compound	symmetry	case	method	remark	result
the gas-phase dissociative electron attachment e⁻ + PH2(NCO) → PH(NCO)⁻ + H	-	-	B2GP-PLYP-D3(BJ)//ωB97X-D3(BJ)	not checked against measurements	thermochemical threshold at 0 K 1.65 eV
a-HfO<sub>2</sub>/a-In<sub>3</sub>GaZn<sub>2</sub>O<sub>8</sub> stack	-	Hf atom (bonded to 5 O at 1.93 to 2.11 Å; 4.5 Å from the defect's centre; 1.5 Å into the amorphous HfO2 from the interface) at an O vacancy with added H (charge +1; 0.4 Å into the amorphous HfO2 from the interface) in a stack	HSE06 ΔSCF	atoms' shifts narrowly missed their lab check; one small model of the interface; atoms move off their sites; the passivant doesn't stay bonded at the defect; the frozen core made Hf's shifts 21% too large in test molecules	change in the same atom's Hf 4f binding energy on introducing the defect 0.29 eV
Sb-doped SiGe (F-43m, 7.3×10²⁰ cm⁻³, 3.12% of Si sites substituted)	-	ordered alloy, periodic array of neutral dopants, at the undoped r2SCAN lattice, no spin-orbit coupling	LAK on r²SCAN geometries	the same calculation in HSE06 missed its lab check	calculated bandgap shift of the undoped host with the same number of added electrons and a uniform compensating background -0.003 eV; electron effective mass from the plasma frequency (undoped host in jellium, same n) 0.376 m_0; unscreened plasma frequency of the undoped host with the same number of electrons in a jellium background 1.64 eV
Si<sub>22</sub>C<sub>22</sub>O<sub>33</sub>H<sub>66</sub> supercell representing low-k OSG (SiCOH) with one terminal methyl per Si	-	one HCl molecule, at one cell's lowest site, centred 2.51 Å from the nearest atom of the undisturbed glass, closest contact H to O 1.82 Å, at rest	r²SCAN+rVV10	the glass is a bond-switching model	net Bader charge on the molecule -0.03 e; guest molecule bond length 1.303 Å; max. glass-atom displacement 0.39 Å; host strain energy 0.04 eV
Si<sub>3</sub>N<sub>4</sub>(0001) (β phase, NH<sub>2</sub>: 6.0 nm⁻², NH: 6.0 nm⁻²)	-	In atom (in CH5InN; bonded to N and C, and to 3 N of the surface) of the adsorbed product of the step N-InMe2* + NH3 → N-InMe(NH2)* + CH4 (earlier: InMe3 binds at N-H and loses Me as CH4), coverage 0.67 per nm²	HSE06 ΔSCF on r²SCAN+rVV10 geometries	its lab check passed, but had no case like this; its calibration, in a metal, may not carry over; the product may have lower forms	In 3d5/2 core ionization energy (relative to the vacuum level of the surface with no adsorbate, calibrated using one experimental peak) 448.01 eV
2×1-reconstructed Si(001), otherwise H-terminated	-	reaction SiH2Cl2(g) → SiH2Cl* + Cl* (dissociative adsorption; SiH2Cl goes to the Si atom and Cl to the Ge atom) at neighbouring atoms of two dimers in one row (bare Si and bare Ge), 2.36 nm² cell	HSE06-D3(BJ)//r²SCAN+rVV10	r2SCAN+rVV10 missed its lab check on barriers	activation energy with respect to the adsorbed reactant 0.14 eV; TS energy vs. separated reactants -0.41 eV; activation energy for the back reaction 1.75 eV; overall activation energy, largest rise from any state to a later one 0.14 eV
ZnInGaO<sub>4</sub>	R3m	Fe-on-Zn substitution (Fe<sub>Zn</sub>), ordered model, charge +2, 4 unpaired electrons, no free-carrier scattering, 1e20 defects/cm³, 300 K, relaxation-time approximation	HSE06 (partly with r²SCAN force constants) + T-matrix and Boltzmann transport	the same calculation in r2SCAN missed its lab check on dopants that give free carriers; the defect's scattering is probably a little low; leaves out scattering by the defect's spin or reorientation; the real, disordered material conducts heat much less well	50% accumulation frequency of the lattice thermal conductivity 1.5 THz; mean free path below which phonons carry 50% of the heat 240 nm
SiHI3 adsorbed on Ni/Si-terminated NiSi(111)	-	-	optB88-vdW//rev-vdW-DF2	the same calculation in rev-vdW-DF2 missed its lab check	adsorbate binding energy (negative = attractive) -0.86 eV; formation energy referenced to gas-phase HI, SiH<sub>4</sub> and H<sub>2</sub> -2.93 eV
amorphous SiO<sub>2</sub> with a surface OH density of 4.1 nm⁻²	-	Si atom (in C2H6ClSi; bonded to 2 C and Cl, and to O of the surface) of the adsorbed product of the step O-H* + SiMe3Cl → O-SiMe2Cl* + CH4, coverage 0.69 per nm²	PBEsol ΔSCF on r²SCAN+rVV10 geometries	not checked against measurements; one small patch, and a learned potential made the glass; the surface is metastable, as it has a lower form; the product may have lower forms	Si 2p3/2 binding energy shift relative to Si bonded to 3 C and one Cl in gas-phase SiMe3Cl 0.80 eV
hydroxylated m-HfO<sub>2</sub>(-111) slab with 2.3 singly coordinated and 2.3 bridge-bonded OH groups per nm² of surface	-	I atom (in HfI3; bonded to Hf, and to Hf of the surface; one of 2 alike) of reacted HfI4 (split into HfI3 (on Hf and O) and I (on Hf)), coverage 0.76 per nm²	PBEsol ΔSCF on r²SCAN+rVV10 geometries	not checked against measurements; other products may be lower	chemical shift ΔE<sub>b</sub> of the iodine 3d5/2 binding energy relative to iodine bonded to hafnium in HfI<sub>4</sub> vapour -1.83 eV
isolated neutral Li–I atom pair	-	lowest electronic state found, relative to the separate atoms	scalar-relativistic r²SCAN	not checked against measurements	interaction energy at a separation of 1.4 Å 7.638 eV; interaction energy at a separation of 1.5 Å 4.196 eV; interaction energy at a separation of 1.6 Å 1.657 eV; interaction energy at a separation of 1.8 Å -1.495 eV; interaction energy at a separation of 2 Å -3.020 eV
[Ni(C<sub>5</sub>H<sub>10</sub>NO<sub>2</sub>S)(H<sub>2</sub>O)<sub>3</sub>]⁺ dissolved in water	-	octahedral, triplet, ligand bound by 1 amine N, 1 carboxyl O and 1 thioether S; ligand, in any protonation state: L-methioninate	B3LYP-D4/C-PCM with no outer waters	-	maximum harmonic vibrational wavenumber 3830 cm⁻¹
gas-phase dissociative ionization e⁻ + ZnH(OEt) → Zn(OEt)⁺ + H + 2 e⁻	-	-	CCSD(T)//ωB97X-D3(BJ)	not checked against measurements	thermochemical threshold at 0 K 11.57 eV
clean α-Al<sub>2</sub>O<sub>3</sub>(0001)	-	surface Al atom (bonded to 3 O, and to O of the adsorbate; 0.3 Å above the adsorbate-free surface's top heavy atom) beside intact adsorbed EtCOOH, coverage 0.73 per nm²	r²SCAN on r²SCAN+rVV10 geometries	at best metastable, as a reacted form is lower	Al Bader charge (ground state) 2.48 e; Bader charge on Al in the core-hole state, including the charge of the hole 2.99 e
gas-phase DEA pathway of B(CF<sub>3</sub>)<sub>3</sub> with B(CF<sub>3</sub>)<sub>2</sub>⁻ as the ionic fragment and CF<sub>3</sub> as the neutral fragment	-	-	B2GP-PLYP-D3(BJ)//ωB97X-D3(BJ)	not checked against measurements; a ground state's spin is unsure	thermochemical threshold at 0 K 2.15 eV
Si(100)-(2×1) with mixed OH/H termination (one OH and one H on every dimer, all OH on a common side of the row) in which 3.4 OH/nm² have been swapped for Cl	-	1.18 nm² cell	r²SCAN+rVV10	this method missed its lab check on level shifts	modification-induced vacuum level shift, measured against the potential deep inside the slab 0.97 eV
gaseous ReO2(NMe2)	-	name: (dimethylamido)dioxorhenium	ωB97M-V//ωB97X-D3(BJ)	-	energy of the relaxed cation relative to the cation at the neutral geometry -0.06 eV; energy change on structural relaxation of the anion after vertical electron attachment -0.65 eV
electron-attachment-induced cleavage of vapor-phase HfH<sub>2</sub>F into neutral HfH<sub>2</sub> and the atomic fluorine anion	-	-	CCSD(T)//ωB97X-D3(BJ)	not checked against measurements; a structure keeps a stray imaginary mode	thermochemical threshold at 0 K 3.71 eV
H atom loss from gaseous PdH<sub>2</sub> to form PdH	-	-	ωB97M-V//ωB97X-D3(BJ)	not checked against measurements; a species has a lower, rearranged form	ΔE<sub>diss</sub>(0 K) 1.08 eV
Ge	Fd-3m	Al substituting for Ge at the (111) coherent twin boundary, charge -1, relative to its site in the bulk	HSE06 on r²SCAN geometries (VASP)	not checked against measurements	segregation energy in a hexagonally stacked layer 1.2 Å from the fault centre 0.005 eV; E<sub>seg</sub> (cubic stacking, 2.1 Å from the fault midplane) 0.006 eV; E<sub>seg</sub> (cubic stacking, 4.5 Å from the fault midplane) -0.002 eV
electron-attachment-induced cleavage of vapor-phase NbH<sub>5</sub> into neutral NbH<sub>4</sub> and the atomic hydrogen anion	-	-	PBE0-D3(BJ)//ωB97X-D3(BJ)	not checked against measurements	thermochemical threshold at 0 K 1.69 eV
AlF on Rh(211)	-	-	r²SCAN+rVV10//rev-vdW-DF2	the same calculation in rev-vdW-DF2 missed its lab check on binding energies; the slab's lower magnetic state isn't used	Gibbs adsorption energy within the harmonic approximation at 200 °C and 10 Pa -3.31 eV; Gibbs adsorption energy within the harmonic approximation at 300 °C and 10 Pa -3.07 eV; Gibbs adsorption energy within the harmonic approximation at 400 °C and 10 Pa -2.84 eV
bare W(110)	-	reaction Hf(NMe2)4 → C8H23HfN4* + H* (by C-H scission; Hf(NMe2)4 = tetrakis(dimethylamido)hafnium) at a full inhibitor layer of butanethiol (bound by BuSH → C4H9* + S* + ½ H2; 2.7 per nm²), less one molecule per cell,, 1.48 nm² cell	r²SCAN+rVV10	not checked against measurements	reaction energy from the separated reactants to the adsorbed products -1.38 eV
adsorbate-free β-Ga<sub>2</sub>O<sub>3</sub>(010)	-	ligand transfer O* + BBr3 → O-BBr2* + Br*, which hands Br to a top Ga atom (originally bonded to 3 O), 1.37 nm² cell	HSE06-D3(BJ)//r²SCAN+rVV10	not checked against measurements; the surface is metastable, as it has a lower form	E<sub>ads</sub> before reaction (negative = bound) -2.90 eV; energy change from the separated reactants to the product -4.78 eV; ΔE<sub>rxn</sub> (separated reactants → product, most favourable site found) -4.84 eV